With LAK on r2SCAN geometries, we obtain for a Ga atom (bonded to 5 O; to 4 O without the defect; 3.86 Å from the defect) at interstitial H (charge -1; as H on metal; nearest metals Zn at 1.7 Å, Zn at 1.7 Å, In at 3.0 Å, In at 3.2 Å and Ga at 3.3 Å) in amorphous multicomponent oxide with In, Ga and Zn cations in a mole ratio of 3:1:2 (remark: such values missed their lab check; a learned potential made the glass; the structure isn't a minimum in HSE06; usually not the lowest form at this charge; includes a lasting rearrangement of the glass) a NQCC C_Q for Ga-71 of -36.5 MHz. With r2SCAN, we obtain for O at an interstitial site (O_i) in MnP-type NiSi [Pnma, orthorhombic] (at the lowest point of the migration energy curve) (remark: a rival form or path lies close; not checked against measurements) a V_rel of 12.2 Å³.